DFT results

Formula & Space group & Case & Method & Remark & Result \\
\hline
Cu$_4$GaP$_{10}$ & R3m & neutral Cu vacancy (4-fold site), supercell size: 30 atoms & r2SCAN+SOC & - & density of states within about 0.4 eV of the Fermi energy 0.420 states/eV per atom \\
SrMgAu & Pnma & (001) surface, 4.5 Å film & MS1 & - & density of states within about 0.2 eV of the Fermi energy 0.597 states/eV per atom \\
Fe$_3$O$_4$ & I4$_1$/amd & substitutional P impurity at the O site, 1 out of 16 & HSE06 & doubtful: it includes the strain energy of another functional's geometry & substitution energy E$_{sub}$ 6.01 eV \\
Fe$_3$Al & P6$_3$/mmc & (10$\bar{1}$0) facet, 8.8 Å slab & BLYP & - & E$_{vac}$ − E$_F$ 4.11 eV \\
GdNbO4 & P2/c & - & PBEsol & - & V/N 12.4 Å3/atom \\
TlGe$_3$SbTe$_5$ & Cm & substitutional Bi impurity at the Te site (site 3 of 5), 1 out of 15 & r2SCAN & - & substitution energy E$_{sub}$ 0.98 eV \\
shandite-type Ni$_3$In$_2$Se$_2$ & - & substitutional S impurity at the Se site, 1 out of 8 & SG4 & - & substitution energy E$_{sub}$ -0.32 eV \\
Sc$_2$HfIr$_2$ & P$\bar{3}$m1 & neutral B at an interstitial site, supercell size: 45 atoms & N12 & - & density of states within about 0.4 eV of the Fermi energy 0.618 states/eV per atom \\
CaScCuSe$_3$ & P2$_1$/m & (010) facet, 7.7 Å slab & HSE06 & - & calculated E$_g$ (direct) 2.437 eV \\
MgCu2In & Fm-3m & - & r2SCAN+SOC & doubtful: it includes the strain energy of another functional's geometry & E$_{form}$ -0.09 eV/atom \\
Cd3HgS2Te2 & R3m & I substituting for Te (next to 1 Cd and 3 Hg), 1 in 8 & LDA & doubtful: it includes the strain energy of another functional's geometry & substitution energy E$_{sub}$ -0.18 eV \\
InGa$_4$AlP$_6$ & Pmm2 & neutral P vacancy (site 1 of 6), 24 atoms per supercell, pure elements as reference & HSE06 & doubtful: it includes the strain energy of another functional's geometry & E$_{form}$ 3.51 eV \\